Calculations on Fe2CoSn3 [Cmmm, No. 65] with DFT-PBEsol yield a density of states N(E) averaged over approximately E_F ± 0.4 eV of 0.893 states/eV per atom, a spin polarization near the Fermi level of -43.62 % and a largest on-site spin moment of 1.487 Bohr magnetons.
Calculations on a neutral Sn antisite on the Pt site (8-fold site) in Pt2Ni3Sn4 [P3m1, No. 156] (36-atom cell) with optB86b-vdW yield a density of states N(E) averaged over approximately E_F ± 0.4 eV of 0.464 states/eV per atom.
With DFT-HSE06, we obtain for a Mg-on-Ti substitution (site 2 of 2) in D024 TiPt3 [P63/mmc, No. 194] (1 in 12) a density of states N(E) averaged over approximately E_F ± 0.4 eV of 0.338 states/eV per atom.
Calculations on In substituting for Si in C54 TiSi2 [Fddd] (1 in 24) with DFT-r2SCAN yield a density of states N(E) averaged over approximately E_F ± 0.4 eV of 0.373 states/eV per atom.
Calculations on O substituting for N (site 1 of 3) in ScHf4N5 [C2/m] (1 in 15) with DFT-HSE06 yield a density of states N(E) averaged over approximately E_F ± 0.4 eV of 0.250 states/eV per atom.
Calculations on Ir3NiSi2 [P-4m2, No. 115] with DFT-PBEsol yield a density of states N(E) averaged over approximately E_F ± 0.4 eV of 0.625 states/eV per atom.
With DFT-PBEsol, we obtain for Ta3Pt [Pm-3n, No. 223] a density of states N(E) averaged over approximately E_F ± 0.4 eV of 0.993 states/eV per atom.
With DFT (LDA), we obtain for a Ge-on-Se substitution (next to 2 Ti and 1 Zr) in ZrTiSe4 [P2/m, No. 10] (1 in 16) a density of states N(E) averaged over approximately E_F ± 0.4 eV of 0.421 states/eV per atom.
Calculations on a neutral La antisite on the Al site (5-fold site) in La2Ag4ZnAl3 [C222, No. 21] (30-atom cell) with DFT-HSE06 yield a density of states N(E) averaged over approximately E_F ± 0.4 eV of 0.508 states/eV per atom.
With DFT-r2SCAN, we obtain for a Sn-on-In substitution in LaScIn [P4/nmm, No. 129] (1 in 8) a density of states N(E) averaged over approximately E_F ± 0.4 eV of 1.272 states/eV per atom.
Calculations on BaNiRuGe2 [I-4m2, No. 119] with DFT-HSE06 yield a density of states N(E) averaged over approximately E_F ± 0.4 eV of 0.249 states/eV per atom.
Calculations on a W-on-Ti substitution in ScTiIrCo [F-43m, No. 216] (1 in 8) with DFT-r2SCAN yield a density of states N(E) averaged over approximately E_F ± 0.4 eV of 0.437 states/eV per atom, a spin polarization near the Fermi level of 57.57 %, a net magnetic moment of the simulation cell (spin only) of 9.812 Bohr magnetons and a largest on-site spin moment of 1.575 Bohr magnetons.